{"formula": "InN", "sg": "F-43m", "xc": "r2SCAN meta-GGA", "energy difference ΔE with respect to the wurtzite phase [meV per atom]": 13.05}
{"formula": "AlN", "sg": "P63/mmc, hexagonal", "xc": "DFT-LDA", "remark": "doubtful: it includes the strain energy of another functional's geometry", "energy difference ΔE with respect to the wurtzite phase [meV per atom]": 265.3}
{"formula": "zinc blende CdSe", "xc": "rSCAN", "energy difference ΔE with respect to the wurtzite phase [meV per atom]": -0.09}
{"formula": "rock salt CuCl", "xc": "r2SCAN meta-GGA", "remark": "doubtful: it includes the strain energy of another functional's geometry", "energy difference ΔE with respect to the wurtzite phase [meV per atom]": 111.8}
{"formula": "BN", "sg": "P63/mmc, hexagonal", "case": "starting prototype: NiAs", "xc": "rev-vdW-DF2", "energy difference ΔE with respect to the wurtzite phase [meV per atom]": 1751}
{"formula": "BP", "sg": "P63/mmc, hexagonal", "xc": "AM05", "remark": "doubtful: it includes the strain energy of another functional's geometry", "energy difference ΔE with respect to the wurtzite phase [meV per atom]": 452.8}
{"formula": "MgTe", "sg": "P6422, hexagonal", "xc": "DFT (PBE)", "remark": "doubtful: it includes the strain energy of another functional's geometry", "energy difference ΔE with respect to the wurtzite phase [meV per atom]": 97.28}
{"formula": "zinc blende CdS", "sg": "F-43m, cubic", "xc": "PBE+D3", "energy difference ΔE with respect to the wurtzite phase [meV per atom]": 0.41}
{"formula": "GaN", "sg": "P63/mmc, hexagonal", "xc": "DFT-LDA", "remark": "doubtful: it includes the strain energy of another functional's geometry", "energy difference ΔE with respect to the wurtzite phase [meV per atom]": 584.9}
{"formula": "MgO", "sg": "P42/mnm, tetragonal", "xc": "rSCAN", "energy difference ΔE with respect to the wurtzite phase [meV per atom]": 25.62}
{"formula": "rock salt WN", "xc": "PW91", "remark": "doubtful: it includes the strain energy of another functional's geometry", "energy difference ΔE with respect to the wurtzite phase [meV per atom]": 407.7}
{"formula": "ZnO", "sg": "P63/mmc, hexagonal", "xc": "DFT-LDA", "energy difference ΔE with respect to the wurtzite phase [meV per atom]": 369.8}
{"formula": "AlSb", "sg": "F-43m", "xc": "WC", "remark": "doubtful: it includes the strain energy of another functional's geometry", "energy difference ΔE with respect to the wurtzite phase [meV per atom]": -5.49}
{"formula": "gamma-CuI", "sg": "F-43m", "xc": "PET-OMat-S (machine-learned potential)", "remark": "doubtful: it includes the strain energy of another functional's geometry", "energy difference ΔE with respect to the wurtzite phase [meV per atom]": 0.64}
{"formula": "ZnTe", "sg": "R3m", "xc": "r2SCAN meta-GGA", "energy difference ΔE with respect to the wurtzite phase [meV per atom]": -4.45}